DFT results

Formula	Space group	Theory	R2SCAN gap with the coupling [eV]
calcium aluminum nitride Ca<sub>3</sub>Al<sub>2</sub>N<sub>4</sub>	P2<sub>1</sub>2<sub>1</sub>2<sub>1</sub>, orthorhombic	r2SCAN+SOC	2.75
strontium aluminum telluride SrAl<sub>2</sub>Te<sub>4</sub>	I422, tetragonal	r2SCAN+SOC	1.68
LiLa<sub>5</sub>Si<sub>4</sub>ON<sub>10</sub>	P1, triclinic	r2SCAN+SOC	2.73
Cs<sub>2</sub>LiLaAt<sub>6</sub>	Fm-3m, cubic	r2SCAN+SOC	2.58
SiBPN4	R3	r2SCAN+SOC	4.78
cesium gold hydride Cs<sub>2</sub>AuH<sub>5</sub>	I4mm, tetragonal	r2SCAN+SOC	1.69
Pb2O(SeO4)	C2/m	r2SCAN+SOC	2.89
GeO (germanous oxide)	I4/m, tetragonal	r2SCAN+SOC	1.83
thallium beryllium chloride Tl<sub>2</sub>BeCl<sub>4</sub>	P2<sub>1</sub>/m, monoclinic	r2SCAN+SOC	3.77
rubidium palladium tungsten sulfide Rb<sub>2</sub>PdWS<sub>4</sub>	Fddd, orthorhombic	r2SCAN+SOC	1.09
Rb<sub>6</sub>Te<sub>2</sub>O<sub>9</sub>	C2/c, monoclinic	r2SCAN+SOC	1.57
Li<sub>2</sub>YbGeO<sub>2</sub>S<sub>2</sub>	C2, monoclinic	r2SCAN+SOC	0.12
C<sub>6</sub>H<sub>10</sub>N<sub>6</sub>O<sub>4</sub>	P-1, triclinic	r2SCAN+SOC	4.70
Rb<sub>2</sub>GeCl<sub>6</sub>	Fm-3m, cubic	r2SCAN+SOC	2.33
La3In2Ga3O12	Ia-3d	r2SCAN+SOC	3.47
C<sub>13</sub>H<sub>10</sub>BrNO	P-1, triclinic	r2SCAN+SOC	3.25
C<sub>2</sub>H<sub>5</sub>N<sub>3</sub>OS	P2<sub>1</sub>/c, monoclinic	r2SCAN+SOC	3.95
C11H18BNO5	P21	r2SCAN+SOC	4.27
lanthanum bismuth hydride La<sub>2</sub>BiH<sub>3</sub>	C2/m, monoclinic	r2SCAN+SOC	0.52
NaTlCa2Br6	R3	r2SCAN+SOC	4.04
MgZnHfO4	Imma	r2SCAN+SOC	3.91
RbSnCl<sub>2</sub>F	P2<sub>1</sub>/m, monoclinic	r2SCAN+SOC	3.42
zinc beryllium telluride ZnBeTe<sub>2</sub>	Cm, monoclinic	r2SCAN+SOC	1.89
lead bismuth tantalum oxide PbBi<sub>2</sub>Ta<sub>2</sub>O<sub>9</sub>	Cmcm, orthorhombic	r2SCAN+SOC	2.33
C3H6S4	P21/c	r2SCAN+SOC	2.99
Ba<sub>6</sub>Ge<sub>2</sub>NF	P2<sub>1</sub>/c, monoclinic	r2SCAN+SOC	0.62
cesium potassium fluoride CsK<sub>2</sub>F<sub>3</sub>	P-3m1, trigonal	r2SCAN+SOC	6.64
C<sub>14</sub>H<sub>14</sub>O<sub>4</sub>	P2<sub>1</sub>, monoclinic	r2SCAN+SOC	3.69
Zn3InAlSe6	R3	r2SCAN+SOC	1.81
Cs<sub>3</sub>Br<sub>2</sub>Cl	Immm, orthorhombic	r2SCAN+SOC	4.93
lead bismuth sulfide Pb<sub>4</sub>Bi<sub>2</sub>S<sub>7</sub>	R-3m, rhombohedral	r2SCAN+SOC	0.37
lutetium tantalum oxide Lu<sub>3</sub>TaO<sub>7</sub>	C222<sub>1</sub>, orthorhombic	r2SCAN+SOC	3.69